rock-salt yttrium antimonide (Fm-3m) (r2SCAN structure) was studied in r2SCAN+SOC + Boltzmann transport with a constant mean free path (remark: the same calculation in r2SCAN missed its lab check; without dispersion, so weakly bound layers or chains may lie too far apart; the mean Hall coefficient's sign depends on the scattering that is assumed), where its ordinary Hall effect (OHE) coefficient at 295 K (weak field, negative for electrons) equals -18.9 ×10⁻¹⁰ m³/C.
Within LAK + Boltzmann transport with a constant mean free path, D024 ZrPd3 (P63/mmc) (r2SCAN structure) (remark: the same calculation in r2SCAN missed its lab check; a component's sign depends on the scattering that is assumed) is found to have an ordinary RH (B ∥ a, B → 0, 295 K) of -0.892 ×10⁻¹⁰ m³/C, a low-field ordinary Hall coefficient RH at 295 K for B ∥ c of 16.5 ×10⁻¹⁰ m³/C and an orientation-averaged normal Hall coefficient at 295 K (low field, negative for n-type conduction) of 4.90 ×10⁻¹⁰ m³/C.